Q: What does r2SCAN+U+rVV10 give for Cs₂RbMn₂F₉ (C2)?
A: The volume is 17.2 Å³ per atom.

Task: estimate the r2SCAN+rVV10 result for CsKHgSe2 (Pmc21).
Answer: volume 35.3 Å³ per atom

Task: estimate the HSE result for HgHfN₂ (R-3m).
Answer: calculated band gap 1.48 eV

Experiment gives CrO(OH) (bracewellite, Pnma) a density of 4.47 g/cm³ (single crystal).
Q: What does r2SCAN+U+rVV10 give for γ-CrO(OH) (Cmc2₁)?
A: The density is 4.01 g/cm³ and the energy above competing phases is 21 meV/atom.

Q: What does r²SCAN give for LaH₂F (Fm-3m)?
A: The net magnetic moment is 0.00 μB per atom.

Q: What does GGA-PBE give for MgSO4 (F-43m)?
A: The calculated band gap is 5.24 eV.

Task: estimate the r2SCAN+U result for SrV2(P2O7)2 (P-1) (remark: the magnetic order is undecided).
Answer: net magnetic moment 0.19 μB per atom

Q: What does r²SCAN give for Cr₂O₂(CO₃) (C2/c)?
A: The formation energy is -2.00 eV per atom.

In experiments on FeF3 (R-3c), the density is 3.5 g/cm³.
Task: estimate the PBE+U result for FeF₃ (Im-3).
Answer: density 3.25 g/cm³

Q: What does r2SCAN+D4 give for (SOCl₂)₂(Cl₂) (C2/m)?
A: The volume is 26.9 Å³ per atom.

Q: What does GGA-PBE give for Co2Pt2Zn (Immm)?
A: The volume is 13.5 Å³ per atom.

Task: estimate the r2SCAN+rVV10 result for Tl₂TiBr₆ (P2₁/c).
Answer: density 5.78 g/cm³, energy above competing phases -49 meV/atom and cohesive energy 3.27 eV/atom

Task: estimate the GGA-PBE result for Hf₂WB₆ (R-3m).
Answer: volume 9.5 Å³ per atom

Experiment gives ZrSiO4 (phase not stated) a formation enthalpy of -484 kcal/mol (298 K).
Task: estimate the r2SCAN+D4 result for ZrSiO₄ (R-3m).
Answer: formation energy -3.19 eV per atom

Q: What does r²SCAN give for K₂Cd₂BP₃ (Cmcm)?
A: The formation energy is -0.32 eV per atom.

Task: estimate the r²SCAN result for Na₄CrH₅ (P4/nmm).
Answer: volume 13.9 Å³ per atom